First-principles data

TaNi$_{2}$Al (space group Fm$\bar{3}$m, No. 225) by DFT (LDA) → D(E) averaged from about 0.2 eV below to about 0.2 eV above E$_{F}$ 0.580 states/eV per atom, Fermi velocity averaged over the Fermi surface 3.511 10⁵ m/s
VIr$_{5}$ (100) surface (space group Cmmm, No. 65), d$_{slab}$ = 5.7 Å by DFT-HSE06 → D(E) averaged from about 0.2 eV below to about 0.2 eV above E$_{F}$ 0.870 states/eV per atom
Y$_{2}$InSn$_{2}$ (100) surface (space group P4/mbm, No. 127), d$_{slab}$ = 15.4 Å by DFT-HSE06 (remark: doubtful) → D(E) averaged from about 0.2 eV below to about 0.2 eV above E$_{F}$ 0.324 states/eV per atom
NbPt2 (space group I4/mmm), (110) surface, 11.9 Å film by rVV10 → D(E) averaged from about 0.2 eV below to about 0.2 eV above E$_{F}$ 0.576 states/eV per atom
Ti13Ni2 (space group P-1), (110) surface, 8.3 Å film by HISS → D(E) averaged from about 0.2 eV below to about 0.2 eV above E$_{F}$ 0.579 states/eV per atom
Cs$_{2}$NaTiCl$_{6}$ (space group Fm$\bar{3}$m, No. 225) by DFT-r2SCAN (remark: doubtful: the run may have ended in a false, metastable or unconverged electronic or spin state) → D(E) averaged from about 0.2 eV below to about 0.2 eV above E$_{F}$ 0.769 states/eV per atom, degree of spin polarisation around E$_{F}$ 100 %
TiW$_{3}$ (space group Fm$\bar{3}$m, No. 225) by DFT-PBEsol → D(E) averaged from about 0.2 eV below to about 0.2 eV above E$_{F}$ 0.773 states/eV per atom, Fermi velocity averaged over the Fermi surface 5.909 10⁵ m/s
TiIrAl$_{2}$ (100) surface (space group I$\bar{4}$m2, No. 119), d$_{slab}$ = 5.8 Å by vdW-DF-cx → D(E) averaged from about 0.2 eV below to about 0.2 eV above E$_{F}$ 0.673 states/eV per atom
Pt$_{2}$Pd$_{7}$ (space group P$\bar{6}$2m, No. 189) by r2SCAN+SOC → D(E) averaged from about 0.2 eV below to about 0.2 eV above E$_{F}$ 1.765 states/eV per atom
TiPtGe2 (space group Pmc21), (010) surface, 19.3 Å film by rev-vdW-DF2 → D(E) averaged from about 0.2 eV below to about 0.2 eV above E$_{F}$ 0.644 states/eV per atom
FePd$_{2}$Ni$_{6}$ (010) surface (space group C2/m, No. 12), d$_{slab}$ = 3.6 Å by DFT-PBEsol → D(E) averaged from about 0.2 eV below to about 0.2 eV above E$_{F}$ 1.496 states/eV per atom, degree of spin polarisation around E$_{F}$ -74.10 %, maximum atom-resolved spin moment 3.097 μB
Sc2Ge (space group P4/nmm), (001) surface, 22.3 Å film by DFT (LDA) → D(E) averaged from about 0.2 eV below to about 0.2 eV above E$_{F}$ 0.810 states/eV per atom
TiW$_{2}$CrN$_{2}$ (space group P4mm, No. 99) by DFT-r2SCAN → D(E) averaged from about 0.2 eV below to about 0.2 eV above E$_{F}$ 0.326 states/eV per atom
Hf2CN (space group P4/nmm), (100) surface, 4.8 Å film by DFT-HSE06 → D(E) averaged from about 0.2 eV below to about 0.2 eV above E$_{F}$ 0.345 states/eV per atom
CeAgPb (10$\bar{1}$0) surface (space group P6$_{3}$mc, No. 186), d$_{slab}$ = 4.2 Å by SCAN+rVV10 → D(E) averaged from about 0.2 eV below to about 0.2 eV above E$_{F}$ 0.954 states/eV per atom, degree of spin polarisation around E$_{F}$ 10.08 %, maximum atom-resolved spin moment 1.189 μB
TaCo2NiSi5, (11-20) film, about 8 Å thick (on the ordered crystal's own axes), with Pt for the outermost Co by DFT-r2SCAN → D(E) averaged from about 0.2 eV below to about 0.2 eV above E$_{F}$ 0.370 states/eV per atom
CsCl-type LiTl (110) surface, d$_{slab}$ = 21.7 Å by rev-vdW-DF2 (remark: doubtful) → D(E) averaged from about 0.2 eV below to about 0.2 eV above E$_{F}$ 0.324 states/eV per atom
AuAg$_{4}$ (space group I4/m, No. 87) by DFT-r2SCAN → D(E) averaged from about 0.2 eV below to about 0.2 eV above E$_{F}$ 0.250 states/eV per atom
MoVSe$_{2}$Te$_{2}$ (space group Pm, No. 6), two-dimensional structure, 2-layer stack by DFT-r2SCAN → D(E) averaged from about 0.2 eV below to about 0.2 eV above E$_{F}$ 0.307 states/eV per atom, degree of spin polarisation around E$_{F}$ -57.72 %, maximum atom-resolved spin moment 1.104 μB
ThPd$_{2}$Ge$_{2}$, slab cut parallel to the (100) plane, t ≈ 8 Å, outermost Ge atoms replaced with Si by DFT-r2SCAN → D(E) averaged from about 0.2 eV below to about 0.2 eV above E$_{F}$ 0.684 states/eV per atom
Sn$_{2}$Te$_{3}$ (space group R$\bar{3}$m, No. 166) by DFT-PBEsol → D(E) averaged from about 0.2 eV below to about 0.2 eV above E$_{F}$ 0.529 states/eV per atom
CaSc$_{4}$Pd$_{5}$ (110) surface (space group P4/mmm, No. 123), d$_{slab}$ = 9.4 Å by DFT (LDA) → D(E) averaged from about 0.2 eV below to about 0.2 eV above E$_{F}$ 0.640 states/eV per atom
PdAu$_{4}$Ag$_{3}$, slab cut parallel to the (100) plane, approximately 10 Å in thickness, {110}-oriented with respect to the parent tetragonal axes by optPBE-vdW → D(E) averaged from about 0.2 eV below to about 0.2 eV above E$_{F}$ 0.263 states/eV per atom
MnAg$_{3}$S$_{4}$ (100) surface (space group I$\bar{4}$2m, No. 121), d$_{slab}$ = 8.4 Å by DFT (LDA) → D(E) averaged from about 0.2 eV below to about 0.2 eV above E$_{F}$ 0.318 states/eV per atom, degree of spin polarisation around E$_{F}$ 93.13 %, maximum atom-resolved spin moment 2.867 μB